DFT results

Compound	Space group	System	Method	Result
orthorhombic Ru-Co-Cu compound RuCo₂Cu	Imm2	-4.5% uniaxial strain along [010]	DFT (PBEsol)	maximum distance from Co to its first-shell neighbors 2.587 angstrom; ⟨ε_⊥⟩ 1.275 %
Co2AgCu2	C2/m	+1% uniaxial strain along [001]	DFT (PBEsol)	maximum distance from Co to its first-shell neighbors 2.893 angstrom; ⟨ε_⊥⟩ -0.402 %
orthorhombic Ir-Co-Al compound IrCo₄Al₇	Pmmm	+0.5% biaxial strain in the (001) plane	DFT (PBE)	maximum distance from Co to its first-shell neighbors 2.754 angstrom; strain perpendicular to the (001) plane -0.194 %
orthorhombic Co-Ni-Cu compound CoNi₂Cu₄	Imm2	-	DFT (PBE)	maximum distance from Co to its first-shell neighbors 2.580 angstrom
orthorhombic Ti-Mo-Co-Al compound TiMoCoAl	Pmmm	+1.5% biaxial strain in the (010) plane	DFT (PBE)	maximum distance from Co to its first-shell neighbors 3.253 angstrom; strain perpendicular to the (010) plane -1.346 %
Fe3CoB4	Pm	-1.5% biaxial strain in the (001) plane	DFT (PBE)	maximum distance from Co to its first-shell neighbors 2.146 angstrom; strain perpendicular to the (001) plane 1.742 %
MnFeCo2Ni4	Pmm2	-0.5% uniaxial strain along [001]	DFT (PBEsol)	maximum distance from Co to its first-shell neighbors 2.481 angstrom; ⟨ε_⊥⟩ 0.184 %
orthorhombic Co-Al compound CoAl₂	Cmmm	at 15 GPa	DFT (LDA)	maximum distance from Co to its first-shell neighbors 2.932 angstrom; ΔV/V -7.713 %
Ta2Mo3Co3	Amm2	-	DFT (PBE)	maximum distance from Co to its first-shell neighbors 3.152 angstrom
CoNiPAs	Pmm2	at 16 GPa	DFT (r2SCAN)	maximum distance from Co to its first-shell neighbors 2.501 angstrom; ΔV/V -7.296 %
Fe7Co6Ni	P2/m	+1% biaxial strain in the (001) plane	DFT (PBE)	maximum distance from Co to its first-shell neighbors 2.490 angstrom; strain perpendicular to the (001) plane -1.033 %
orthorhombic hafnium cobalt nickel silicide (Hf₂CoNi₃Si₄)	C222	-1% uniaxial strain along [100]	DFT (PBEsol)	maximum distance from Co to its first-shell neighbors 2.230 angstrom; ⟨ε_⊥⟩ 0.280 %
FeCoPtNi	Pmmm	-2.4% biaxial strain in the (010) plane	DFT (PBEsol)	maximum distance from Co to its first-shell neighbors 2.583 angstrom; strain perpendicular to the (010) plane 2.790 %
monoclinic cobalt platinum nickel silicide (CoPtNi₂Si₄)	Pm	+1.2% biaxial strain in the (001) plane	DFT (r2SCAN)	maximum distance from Co to its first-shell neighbors 2.799 angstrom; strain perpendicular to the (001) plane -1.021 %
orthorhombic Ir-Co-Ni-Al compound IrCo₂NiAl₄	Pmmm	-	DFT (PBEsol)	maximum distance from Co to its first-shell neighbors 2.485 angstrom
orthorhombic Ir-Co compound IrCo₂	Immm	+1.5% biaxial strain in the (010) plane	DFT (PBE)	maximum distance from Co to its first-shell neighbors 2.666 angstrom; strain perpendicular to the (010) plane -1.415 %